trigonal Ga5AlN3As3 [P3m1, no. 156]; SevenNet-0 (machine-learned potential); lowest optical phonon frequency at Γ (imaginary shown as negative) 32.34 cm⁻¹
cubic CdMnAu2 [Fm-3m, no. 225]; DFT (PBEsol); lowest optical phonon frequency at Γ (imaginary shown as negative) 84.74 cm⁻¹
rhombohedral La2S2Se [R-3m, no. 166]; r²SCAN+D3(BJ); lowest optical phonon frequency at Γ (imaginary shown as negative) 53.96 cm⁻¹
rhombohedral CaZnCdWO6 [R3, no. 146]; MACE-MPA-0 (machine-learned potential); lowest optical phonon frequency at Γ (imaginary shown as negative) 74.82 cm⁻¹
orthorhombic Mn13Fe3 [Amm2, no. 38]; DFT (PBEsol) (remark: doubtful); lowest optical phonon frequency at Γ (imaginary shown as negative) 131.1 cm⁻¹
tetragonal Pt2Zr2O [P4/mmm, no. 123]; SevenNet-0 (machine-learned potential); lowest optical phonon frequency at Γ (imaginary shown as negative) -286.6 cm⁻¹
SrPdCuAsSb [P4/nmm]; DFT (PBEsol); lowest optical phonon frequency at Γ (imaginary shown as negative) 39.77 cm⁻¹
hexagonal YZnPb [P6_3/mmc, no. 194]; DFT (PBEsol); lowest optical phonon frequency at Γ (imaginary shown as negative) 46.87 cm⁻¹
tetragonal In2AlP2As [I4/mmm, no. 139]; r2SCAN meta-GGA; lowest optical phonon frequency at Γ (imaginary shown as negative) 47.11 cm⁻¹
tetragonal Ir6CoSi7 [P4/mmm, no. 123]; r2SCAN meta-GGA; lowest optical phonon frequency at Γ (imaginary shown as negative) -27.11 cm⁻¹
tetragonal Ca3In2O5Se [P4/mmm, no. 123]; DFT (PBEsol); lowest optical phonon frequency at Γ (imaginary shown as negative) -180.0 cm⁻¹
hexagonal lanthanum oxysulphide [P-3m1, no. 164], +1.5% biaxial strain parallel to (0001); DFT (PBEsol); lowest optical phonon frequency at Γ (imaginary shown as negative) 104.3 cm⁻¹